We ran r²SCAN and r²SCAN+rVV10 on CuGaI<sub>4</sub> (copper gallium iodide) (space group I-4, #82) and found that its highest polar longitudinal frequency is 226 cm-1.

When Ca<sub>2</sub>Mg<sub>2</sub>As<sub>2</sub>O (space group I4/mmm, #139) is calculated with DFT-r2SCAN, the highest polar longitudinal frequency is 468 cm-1.

We ran DFT-r2SCAN on ZnP (zinc phosphide) (space group Pbca, #61) and found that its highest polar longitudinal frequency is 329 cm-1.

When Sc<sub>4</sub>C<sub>3</sub> (scandium carbide) (space group I-43d, #220) is calculated with DFT-r2SCAN, the highest polar longitudinal frequency is 660 cm-1.

When Cu2MgIn2S5 (space group Cm) is calculated with DFT-r2SCAN, the highest polar longitudinal frequency is 397 cm-1.

We ran PBEsol+U on LaCuO<sub>3</sub> (lanthanum copper oxide) (space group R-3c, #167) and found that its highest polar longitudinal frequency is 589 cm-1.

When PbSb2O6-type SrSb<sub>2</sub>O<sub>6</sub> is calculated with DFT-r2SCAN, the highest polar longitudinal frequency is 693 cm-1.

When Ba<sub>2</sub>Ta<sub>6</sub>O<sub>15</sub>(TeO<sub>3</sub>)<sub>2</sub> (space group C2/m, #12) is calculated with DFT-r2SCAN, the highest polar longitudinal frequency is 989 cm-1.

When ZnInGaTe<sub>3</sub>S (space group P1, #1) is calculated with r²SCAN and r²SCAN+rVV10, the highest polar longitudinal frequency is 333 cm-1.

When Mg2ZnBN3 (space group P63/mmc) is calculated with DFT-r2SCAN, the highest polar longitudinal frequency is 1868 cm-1.

We ran DFT-r2SCAN on rock-salt AgCl (space group Fm-3m) and found that its highest polar longitudinal frequency is 179 cm-1. When it is measured, the zone-centre LO phonon is 196 cm⁻¹ (NaCl type).

When Ho2(C2O4)(HPO3)2·4H2O (space group P-1) is calculated with DFT-r2SCAN, the highest polar longitudinal frequency is 3699 cm-1.

We ran r²SCAN and HSE06 on Tb2CuGe4O12 (space group P-1) and found that its highest polar longitudinal frequency is 902 cm-1.

When monoclinic ScOF (space group P21/c) is calculated with DFT-r2SCAN, the highest polar longitudinal frequency is 733 cm-1.

We ran r²SCAN and r²SCAN+rVV10 on Y<sub>2</sub>Ag<sub>2</sub>Te<sub>3</sub>S (space group Cm, #8) and found that its highest polar longitudinal frequency is 299 cm-1.

We ran DFT-r2SCAN on Sn2B2O5 (space group P1) and found that its highest polar longitudinal frequency is 1379 cm-1.

We ran DFT-r2SCAN on defect chalcopyrite ZnGa<sub>2</sub>Se<sub>4</sub> and found that its highest polar longitudinal frequency is 273 cm-1.

When Li<sub>2</sub>P<sub>2</sub>S<sub>6</sub> (space group C2/m, #12) is calculated with DFT-r2SCAN, the highest polar longitudinal frequency is 671 cm-1.

We ran DFT-r2SCAN on Cs<sub>2</sub>Mg(H<sub>2</sub>P<sub>2</sub>O<sub>7</sub>)<sub>2</sub>·2H<sub>2</sub>O (space group P-1, #2) and found that its highest polar longitudinal frequency is 3554 cm-1.

When MgO2 (space group Pa-3) is calculated with DFT-r2SCAN, the highest polar longitudinal frequency is 599 cm-1.

We ran r²SCAN and r²SCAN+rVV10 on C7H14O2Cl2 (space group P1) and found that its highest polar longitudinal frequency is 3441 cm-1.

We ran DFT-r2SCAN on CaHfN2 (space group R-3m) and found that its highest polar longitudinal frequency is 612 cm-1.

When CuMgO2 (space group No. 11) is calculated with r²SCAN and HSE06, the highest polar longitudinal frequency is 717 cm-1.

We ran DFT-r2SCAN on Rh(SO<sub>4</sub>)F (space group P-1, #2) and found that its highest polar longitudinal frequency is 1171 cm-1.

We ran r²SCAN+U and HSE06 on Ni<sub>2</sub>Si(P<sub>2</sub>O<sub>7</sub>)<sub>2</sub> (space group C2/c, #15) and found that its highest polar longitudinal frequency is 1321 cm-1.

When Rb<sub>2</sub>Mo<sub>3</sub>O<sub>10</sub> (rubidium molybdenum oxide) (space group C2/c, #15) is calculated with DFT-r2SCAN, the highest polar longitudinal frequency is 986 cm-1.

When Rb5Fe3O6 (space group I-42d) is calculated with r²SCAN+U and HSE06, the highest polar longitudinal frequency is 722 cm-1.

When xenotime YPO<sub>4</sub> is calculated with DFT-r2SCAN, the highest polar longitudinal frequency is 1184 cm-1.

When ZnSiAsP (space group Cc, #9) is calculated with DFT-r2SCAN, the highest polar longitudinal frequency is 495 cm-1.

We ran DFT-r2SCAN on HfTi<sub>2</sub>Pd<sub>4</sub>Sb<sub>4</sub> (hafnium titanium palladium antimonide) (space group I-42m, #121) and found that its highest polar longitudinal frequency is 243 cm-1.

When Rb8Fe2O7 (space group P21/c) is calculated with r²SCAN+U and HSE06, the highest polar longitudinal frequency is 643 cm-1.

We ran r²SCAN and r²SCAN+rVV10 on KLaSiS4 (space group P21) and found that its highest polar longitudinal frequency is 594 cm-1.